Simulation summary

Q: What does DFT-r2SCAN give for Ba3FeO5 in Pnma?
A: The convex hull distance ΔE_hull is 14 meV atom⁻¹, the cohesive energy (E_coh) is 5.29 eV per atom and the mass density is 5.77 g cm⁻³.

Task: estimate the r²SCAN+rVV10 result for the (11-2) Ag2CdS3SeSn surface in Cm (top layer Se, then Sn, from the bulk band edges).
Answer: ionization potential 5.61 eV

Q: What does r²SCAN+rVV10 with HSE06 band edges give for a substitutional Zn impurity at the Cu site in C2CuN3 in Cmcm (equilibrated with the crystal's decomposition phases)?
A: The formation energy with the Fermi level at midgap is 0.61 eV.

Q: What does DFT-r2SCAN give for the (100) surface of SrTeO3 in P21/c (ending in O over Te)?
A: The change in distance of the outermost O atoms from the slab midplane on relaxation is -0.18 angstrom.

Task: estimate the DFT-r2SCAN result for a dilute P dopant in AgMgY in P-62m (remark: it replaces Ag; with a chemical potential of -0.63 eV for the replaced atom).
Answer: heat of solution with respect to the pure elemental solute -3.03 eV

Q: What does DFT-r2SCAN give for the (510) ordered GeTe0.2Se0.8 surface in C2/m (top layer Ge5TeSe4, then Ge5TeSe4)?
A: The change in distance of the outermost Se atoms from the slab midplane on relaxation is -0.04 angstrom and the change in distance of the outermost Te atoms from the slab midplane on relaxation is 0.23 angstrom.

Task: estimate the r²SCAN+rVV10 result for the (001) B4Br5La4 surface in C2/m (top layer half a plane of Br, then Br and La).
Answer: work function φ 3.67 eV

Q: What does r²SCAN with HSE06 band edges give for the H interstitial in In6O12W in R-3 (at the defect's most favorable μ limit) (remark: further charges may be stable)?
A: The formation energy with the Fermi level at midgap is -0.41 eV.

Task: estimate the r²SCAN+rVV10 with HSE06 band edges result for interstitial Mg in Mg3HgSe4 in Pmn21 (in the growth that favours it most) (remark: further charges may be stable).
Answer: formation energy with the Fermi level at midgap 1.62 eV

Q: What does DFT-HSE06 give for the (001) surface of BaGeSiS4 in P21/m (ending in 2 S over BaGeSi, from the bulk band edges)?
A: The ionization potential is 6.04 eV.

Q: What does DFT-r2SCAN give for the (100) surface of A15 Nb3Al in Pm-3n (ending in Nb over Nb2Al and, on the other side, ending in Nb2Al over Nb)?
A: The average surface energy of the two slab faces is 2.24 J/m² and the isotropic part of the mean tensile surface stress is 2.2 N/m.

Task: estimate the DFT-r2SCAN result for the (10-10) Ba3FeN3 surface in P63/m (top layer Ba, then N, from the bulk band edges).
Answer: ionization potential 2.00 eV

Q: What does DFT-r2SCAN give for the (110) Cu3Sb4Y3 surface in I-43d (top layer half a plane of Sb, then YCu)?
A: The change in distance of the outermost Sb atoms from the slab midplane on relaxation is -0.05 angstrom.

Task: estimate the r²SCAN+rVV10 result for ordered ZrI1.5Br0.5 in Pmn21.
Answer: monolayer thickness excluding van der Waals radii 4.42 angstrom, lattice strain on going from bulk to free-standing monolayer 0.0 %, repeat distance per layer in the bulk 7.44 angstrom and shortest distance between atoms in adjacent layers 4.03 angstrom

Task: estimate the DFT-HSE06 result for the (110) CoO6Sr2Ta surface in Fm-3m (top layer half a plane of O, then Sr2CoTaO2, from the bulk band edges).
Answer: electron affinity (EA) 3.49 eV

Q: What does DFT-HSE06 give for the (001) AlInO4Zn surface in Cmcm (top layer half a plane of In, then O, from the bulk band edges)?
A: The ionization potential is 6.71 eV.

Q: What does DFT-HSE06 give for a substitutional Al impurity at the Si site complexed with a substitutional La impurity at the Zr site in zircon-type O4SiZr (remark: Al_Si–La_Zr(+2) can rearrange into a lower defect; the host may rearrange around Al_Si–La_Zr(+2))?
A: The E_b (isolated defects minus complex) for Fermi level at the valence band maximum is 0.56 eV.

Q: What does r²SCAN+rVV10 give for the (101) CeClTe surface in Pnma (top layer CeTe, then Te)?
A: The local moment on the cerium atoms nearest the surface is 1.01 μB.

Q: What does DFT-HSE06 give for a substitutional Mg impurity at the Si site complexed with a Si vacancy in 4H-CSi (remark: Mg_Si–v_Si can rearrange into a lower defect; another spin is within 0.1 eV)?
A: The magnetic moment (q = +1) is 1 μB.

Q: What does r²SCAN with HSE06 band edges give for Ba vacancy in BaAg2S2 in P-3m1 (in the growth that favours it most) (remark: further charges may be stable)?
A: The formation energy in the -2 charge state with the Fermi level at the valence band maximum is 2.77 eV.

Task: estimate the DFT-r2SCAN result for the (311) AuInZr surface in F-43m (top layer half a plane of Au, then Zr, from the bulk band edges).
Answer: ionization potential 3.87 eV

Q: What does PBE0 give for a substitutional Hf impurity at the La site complexed with a La vacancy in A-La2O3?
A: The E_b (isolated defects minus complex) for Hf_La (q = +1) + V_La (q = -3) → (Hf_La-V_La) (q = -2) is 0.64 eV.

Q: What does r²SCAN+rVV10 give for the (001) Cl4CrCs2 surface in I4/mmm (top layer CsCl, then CrCl2)?
A: The specific surface energy is 0.14 J/m².

Task: estimate the r²SCAN with HSE06 band edges result for a La-on-Ag antisite in AgLaOTe in P4/nmm.
Answer: number of unpaired spins in charge state -4 0.00